Relaxed structures from a DFT study of Mg on Si's site next to Sc on Si's site in SiC (P63mc); 4H polytype, on the hexagonal site of Si and the quasi-cubic site of Si

They can include metastable forms, forms that only their symmetry keeps from distorting, and reference structures, such as a clean host or a free molecule. Many lattices were held, and may come from another functional. Learned potentials proposed many of the starting structures, and made any amorphous part.

A supercell with the defect (80 C, 1 Mg, 1 Sc and 78 Si atoms, charge +1, net moment 4 μB), relaxed in HSE06:
160
Lattice="-6.1558 10.6622 0 7.6948 -2.6655 -10.0772 -12.3116 -5.3311 0" pbc="T T T"
Si -6.157 -5.331 -10.054
Si -0.004 -5.326 -10.071
Si -6.165 -0.014 -10.068
Si -3.074 -0.008 -10.07
Si -4.647 2.645 -10.073
Si -7.71 2.661 -10.068
Si -1.519 2.651 -10.069
Si -3.079 5.348 -10.072
C -3.06 -5.325 -8.205
C -7.707 -2.658 -8.204
C -4.602 -2.653 -8.204
C -1.533 -2.661 -8.19
C 1.54 -2.664 -8.189
C 4.613 -2.69 -8.212
C -9.236 -0.002 -8.191
C -6.163 -0.003 -8.184
C -3.069 0.007 -8.189
C -0.004 0.003 -8.192
C 3.053 0.009 -8.213
C -10.772 2.65 -8.204
C -7.7 2.66 -8.183
C -4.623 2.659 -8.175
C -1.527 2.664 -8.175
C 1.54 2.666 -8.189
C -6.145 5.337 -8.189
C -3.075 5.333 -8.179
C 0.002 5.33 -8.19
C -6.159 -5.333 -8.115
Si -4.563 -6.251 -7.568
Si -3.072 -3.551 -7.571
Si 0 -3.553 -7.559
Si -6.156 -3.491 -7.568
Si -7.703 -0.887 -7.554
Si -4.611 -0.873 -7.57
Si -1.54 -0.886 -7.559
Si 1.523 -0.889 -7.568
Si 4.559 -0.921 -7.636
Si -9.235 1.768 -7.554
Si -6.163 1.771 -7.554
Si -3.074 1.781 -7.558
Si 0.007 1.775 -7.554
Si 3.077 1.781 -7.566
Si -7.679 4.44 -7.571
Si -4.614 4.439 -7.561
Si -1.534 4.443 -7.558
Si 1.541 4.442 -7.559
Si -3.086 7.102 -7.562
Si 0.004 7.104 -7.566
C -8.028 -6.412 -5.778
C -9.228 -3.551 -5.663
C -3.073 -3.55 -5.674
C -6.149 -3.336 -5.733
C -10.77 -0.888 -5.662
C -7.709 -0.863 -5.659
C -1.546 -0.885 -5.663
C 1.493 -0.895 -5.67
C -4.591 -0.826 -5.684
C -12.305 1.781 -5.664
C -9.218 1.752 -5.66
C -6.149 1.779 -5.663
C -3.064 1.797 -5.663
C 0.004 1.779 -5.658
C -10.582 4.341 -5.732
C -7.628 4.435 -5.685
C -4.601 4.436 -5.667
C -1.527 4.447 -5.662
C -6.156 7.107 -5.664
C -3.105 7.075 -5.667
Sc -6.213 -5.362 -5.244
Si -4.603 -2.604 -5.1
Si -7.686 2.663 -5.05
Si -9.175 5.313 -5.1
Si -10.773 -2.658 -5.035
Si -1.536 -2.663 -5.046
Si -7.691 -2.628 -5.04
Si -12.301 -0.003 -5.036
Si -9.231 0.001 -5.035
Si -6.155 0.008 -5.049
Si -3.065 0.029 -5.043
Si -0.026 0.01 -5.034
Si 2.989 0.024 -5.019
Si -10.737 2.65 -5.041
Si -4.609 2.664 -5.041
Si -1.529 2.676 -5.038
Si -6.125 5.331 -5.046
Si -3.072 5.305 -5.035
Si -1.561 7.908 -5.016
Si -4.628 7.992 -5.038
C -4.611 -2.421 -3.241
C -6.158 0.021 -3.159
C -3.063 0.031 -3.151
C -7.675 2.65 -3.161
C -4.611 2.666 -3.15
C -9.015 5.212 -3.24
C -6.119 5.328 -3.157
C -7.688 7.999 -3.154
C -4.616 7.995 -3.153
C -9.271 -5.336 -3.145
C -10.775 -2.664 -3.144
C -7.702 -2.664 -3.144
C -12.306 -0.003 -3.145
C -9.235 -0.003 -3.146
C -0.01 0.003 -3.146
C -13.871 2.634 -3.144
C -10.773 2.657 -3.145
C -1.533 2.674 -3.148
C -12.523 5.207 -3.094
C -3.072 5.32 -3.148
Mg -10.764 6.221 -2.586
Si -10.795 -4.435 -2.509
Si -7.746 -4.433 -2.481
Si -12.311 -1.776 -2.511
Si -9.237 -1.772 -2.516
Si -6.183 -1.755 -2.51
Si -3.043 -1.744 -2.518
Si -13.848 0.864 -2.508
Si -10.767 0.882 -2.515
Si -7.701 0.884 -2.516
Si -4.614 0.894 -2.522
Si -1.531 0.908 -2.51
Si -15.397 3.548 -2.513
Si -12.325 3.503 -2.481
Si -9.226 3.516 -2.512
Si -3.071 3.547 -2.514
Si -6.147 3.555 -2.525
Si -7.644 6.229 -2.515
Si -4.598 6.22 -2.519
Si -6.151 8.888 -2.521
C -10.779 -4.442 -0.62
C -12.314 -1.779 -0.61
C -9.231 -1.773 -0.625
C -6.157 -1.773 -0.623
C -13.851 0.88 -0.62
C -10.766 0.887 -0.624
C -7.693 0.889 -0.624
C -4.617 0.887 -0.628
C -1.538 0.894 -0.613
C -12.316 3.527 -0.595
C -9.231 3.549 -0.625
C -3.075 3.55 -0.614
C -15.389 3.553 -0.622
C -6.159 3.557 -0.633
C -13.874 6.226 -0.595
C -7.687 6.219 -0.625
C -4.614 6.221 -0.629
C -9.228 8.883 -0.631
C -6.154 8.882 -0.63
C -10.777 6.213 -0.44
Si -10.767 -2.663 -0.006
Si -12.305 0.002 -0.005
Si -9.231 0 -0.002
Si -6.157 0.002 -0.003
Si -3.079 -0.006 -0.019
Si -7.693 2.663 -0.004
Si -4.626 2.668 -0.021
Si -6.15 5.329 -0.002
Si -3.083 5.33 -0.005
Si -7.69 7.995 -0.001
Si -4.618 7.993 -0.002
Si -6.158 10.654 -0.005

A supercell with the defect (80 C, 1 Mg, 1 Sc and 78 Si atoms, charge +1, net moment 2 μB), relaxed in HSE06:
160
Lattice="-6.1558 10.6622 0 7.6948 -2.6655 -10.0772 -12.3116 -5.3311 0" pbc="T T T"
Si -6.155 -5.327 -10.053
Si -0.002 -5.327 -10.07
Si 1.541 -2.661 -10.073
Si -3.073 -0.004 -10.076
Si -4.649 2.645 -10.072
Si -7.711 2.661 -10.072
Si -1.514 2.651 -10.062
Si 0.005 5.331 -10.074
Si -3.076 5.354 -10.06
C -3.057 -5.325 -8.206
C -1.532 -2.66 -8.189
C 1.542 -2.662 -8.184
C 4.617 -2.676 -8.199
C -7.716 -2.65 -8.216
C -4.594 -2.643 -8.215
C -9.238 0.001 -8.194
C -6.163 0 -8.19
C -3.066 0.01 -8.193
C -0.001 0.002 -8.19
C 3.064 0.006 -8.201
C -10.774 2.651 -8.206
C -7.7 2.661 -8.186
C -4.622 2.661 -8.174
C -1.526 2.665 -8.171
C 1.54 2.666 -8.188
C -6.143 5.337 -8.19
C -3.073 5.339 -8.171
C 0.003 5.331 -8.188
C -6.153 -5.322 -8.112
Si -4.561 -6.251 -7.574
Si -3.068 -3.552 -7.578
Si 0.005 -3.552 -7.557
Si -6.155 -3.482 -7.635
Si -7.704 -0.881 -7.568
Si -4.609 -0.864 -7.584
Si -1.537 -0.885 -7.558
Si 1.53 -0.887 -7.554
Si 4.563 -0.916 -7.557
Si -9.237 1.771 -7.557
Si -6.164 1.774 -7.556
Si -3.073 1.783 -7.559
Si 0.008 1.773 -7.55
Si 3.073 1.775 -7.565
Si -7.675 4.439 -7.574
Si -4.611 4.442 -7.557
Si -1.533 4.445 -7.554
Si 1.539 4.442 -7.558
Si -0.001 7.108 -7.559
Si -3.079 7.11 -7.545
C -6.164 -3.174 -5.782
C -7.878 -6.328 -5.721
C -9.24 -3.562 -5.663
C -3.078 -3.559 -5.675
C -10.774 -0.895 -5.661
C -7.703 -0.861 -5.67
C -1.551 -0.889 -5.662
C 1.493 -0.89 -5.661
C -4.596 -0.82 -5.693
C -9.215 1.746 -5.663
C -12.312 1.774 -5.662
C -6.149 1.778 -5.664
C -3.067 1.793 -5.663
C -0.002 1.773 -5.656
C -10.572 4.316 -5.736
C -7.626 4.431 -5.688
C -4.601 4.431 -5.664
C -1.531 4.443 -5.66
C -6.156 7.105 -5.663
C -3.097 7.072 -5.655
Sc -6.132 -5.25 -5.246
Si -4.557 -2.576 -5.067
Si -9.169 5.299 -5.092
Si -1.53 -2.665 -5.043
Si -7.758 -2.618 -5.014
Si -12.309 0 -5.038
Si -9.246 -0.004 -5.032
Si -6.155 0.013 -5.045
Si -3.055 0.031 -5.038
Si -0.019 0 -5.034
Si 3.037 -0.024 -5.042
Si -10.753 2.636 -5.041
Si -7.686 2.66 -5.05
Si -4.611 2.665 -5.04
Si -1.531 2.674 -5.037
Si 1.53 2.663 -5.035
Si -6.122 5.329 -5.045
Si -3.075 5.315 -5.038
Si -4.619 7.994 -5.042
Si -1.566 7.971 -5.045
C -9.275 -5.338 -3.15
C -4.608 -2.44 -3.222
C -6.158 0.018 -3.159
C -13.872 2.638 -3.152
C -7.675 2.65 -3.16
C -9.015 5.212 -3.237
C -6.12 5.326 -3.157
C -7.69 7.997 -3.152
C -4.618 7.994 -3.152
C -10.778 -2.666 -3.144
C -7.707 -2.665 -3.137
C -12.308 -0.003 -3.146
C -9.236 -0.005 -3.146
C -3.065 0.028 -3.148
C -0.014 0.002 -3.144
C -10.774 2.657 -3.146
C -4.611 2.664 -3.149
C -1.535 2.673 -3.147
C -12.512 5.222 -3.102
C -3.073 5.319 -3.147
Si -10.793 -4.442 -2.515
Si -7.755 -4.444 -2.486
Si -12.313 -1.776 -2.514
Si -9.246 -1.773 -2.509
Si -6.181 -1.758 -2.506
Si -3.042 -1.744 -2.507
Si -13.851 0.873 -2.52
Si -10.771 0.883 -2.518
Si -7.702 0.882 -2.514
Si -4.613 0.894 -2.516
Si -1.53 0.908 -2.506
Si -15.395 3.549 -2.519
Si -12.332 3.506 -2.496
Si -9.227 3.514 -2.512
Si -3.072 3.549 -2.513
Si -6.145 3.554 -2.521
Mg -10.753 6.21 -2.544
Si -7.642 6.227 -2.513
Si -4.598 6.222 -2.522
Si -6.149 8.888 -2.521
C -10.78 -4.442 -0.623
C -12.312 -1.777 -0.614
C -9.231 -1.773 -0.622
C -6.156 -1.773 -0.622
C -13.851 0.883 -0.626
C -10.763 0.89 -0.628
C -7.692 0.888 -0.623
C -4.616 0.888 -0.624
C -1.538 0.898 -0.608
C -12.315 3.532 -0.603
C -3.075 3.55 -0.613
C -15.391 3.553 -0.624
C -9.229 3.551 -0.625
C -6.156 3.556 -0.629
C -13.873 6.226 -0.598
C -7.687 6.22 -0.624
C -4.618 6.223 -0.631
C -9.227 8.888 -0.623
C -6.156 8.883 -0.63
C -10.774 6.216 -0.415
Si -10.768 -2.665 -0.008
Si -12.302 0.006 -0.021
Si -9.23 0.002 -0.001
Si -3.078 0.002 0
Si -13.861 2.656 -0.001
Si -7.69 2.663 0
Si -4.623 2.666 -0.005
Si -6.15 5.329 -0.001
Si -3.086 5.332 -0.021
Si -4.619 7.996 -0.005
Si -6.158 10.655 -0.006
